Computed values

We ran r²SCAN+U on F6 Fe1 Ni1 (P1̄, #2) and found that its mass density is 3.86 g/cm³ and its decomposition energy ΔEd (compound minus competing phases) is 31 meV per atom. When As2 S2 Se1 (Cc, #9) is calculated with r²SCAN+rVV10, the mass density is 3.68 g/cm³, the decomposition energy ΔEd (compound minus competing phases) is 46 meV per atom and the cohesive energy per atom is 3.12 eV/atom. We ran r²SCAN+U on cubic double perovskite strontium nickel tungstate and found that its mass density is 6.92 g/cm³ and its decomposition energy ΔEd (compound minus competing phases) is 5 meV per atom. In the lab, Sr2NiWO6 (tetragonal double perovskite, I4/m) shows a density of 6.97 g/cm³ (powder, nanostructure, 292 K, X-ray density, nanocrystalline, 49 nm crystallites, XRD Rietveld refinement). When Ce1 Co4 Sc1 (F4̄3m, #216) is calculated with DFT (PBE), the mass density is 8.23 g/cm³, the decomposition energy ΔEd (compound minus competing phases) is 50 meV per atom, the cohesive energy per atom is 5.01 eV/atom and the N(EF) is 1.21 per eV per atom. We ran r²SCAN+rVV10 on Cs2 P3 (Fmmm, #69) and found that its mass density is 3.40 g/cm³, its decomposition energy ΔEd (compound minus competing phases) is -60 meV per atom and its cohesive energy per atom is 3.07 eV/atom. We ran r2SCAN meta-GGA on Ga4 Ni5 (R3̄, #148) (without spin polarization) and found that its mass density is 8.99 g/cm³, its cohesive energy per atom is 4.19 eV/atom and its N(EF) is 0.52 per eV per atom. When La2Ni6Cu11 (R-3m) is calculated with r2SCAN meta-GGA, the mass density is 8.66 g/cm³, the decomposition energy ΔEd (compound minus competing phases) is 45 meV per atom, the cohesive energy per atom is 4.24 eV/atom and the N(EF) is 0.46 per eV per atom. We ran r²SCAN+rVV10 on Ac2 Bi1 Pb1 Sb3 (P4̄m2, #115) and found that its mass density is 8.26 g/cm³, its decomposition energy ΔEd (compound minus competing phases) is 74 meV per atom, its cohesive energy per atom is 3.90 eV/atom and its N(EF) is 0.38 per eV per atom. When PbZn4HfO8 (C2/m) is calculated with r2SCAN meta-GGA, the mass density is 7.66 g/cm³ and the cohesive energy per atom is 4.58 eV/atom. We ran r2SCAN meta-GGA on Eu1 Mg1 Mo2 N4 (P3̄m1, #164) and found that its mass density is 8.13 g/cm³, its cohesive energy per atom is 5.26 eV/atom and its N(EF) is 0.07 per eV per atom. When silicon dibromide (P1̄, #2) is calculated with r²SCAN+D4, the mass density is 3.53 g/cm³. When Cu1 F6 Pt1 (P1̄, #2) is calculated with r2SCAN meta-GGA, the mass density is 6.38 g/cm³, the decomposition energy ΔEd (compound minus competing phases) is -69 meV per atom and the cohesive energy per atom is 3.51 eV/atom. When Mn5FeO8 (R-3) is calculated with r2SCAN meta-GGA, the mass density is 4.98 g/cm³, the decomposition energy ΔEd (compound minus competing phases) is 21 meV per atom and the cohesive energy per atom is 5.10 eV/atom. When As1 Cs1 Mn2 Te1 (I4mm, #107) is calculated with r²SCAN+rVV10, the mass density is 5.16 g/cm³, the decomposition energy ΔEd (compound minus competing phases) is -15 meV per atom and the cohesive energy per atom is 3.45 eV/atom. When Sm2MnReO6 (P21/c) is calculated with HSE06 hybrid DFT, the mass density is 8.53 g/cm³ and the decomposition energy ΔEd (compound minus competing phases) is 33 meV per atom. When Os1 Sb1 Ta1 (F4̄3m, #216) is calculated with DFT (PBE), the mass density is 13.55 g/cm³ and the cohesive energy per atom is 6.63 eV/atom.